Cs3Cl2Br (space group P-3m1), (10-10) surface, 12.8 Å film by DFT (LDA) (remark: doubtful: it includes the strain energy of another functional's geometry) => surface energy 0.30 J/m2
ordered Hg0.5Zn0.5S (space group Pna21, no. 33), (010) face, 4.0 Å thick film by DFT (r2SCAN) => surface energy 0.29 J/m2